Computed values

| compound | space group | theory | ΔE vs. FCC [meV per atom] |
|---|---|---|---|
| Xe | P63/mmc | rVV10 | -0.04 |
| Kr | Im-3m | LDA | 8.97 |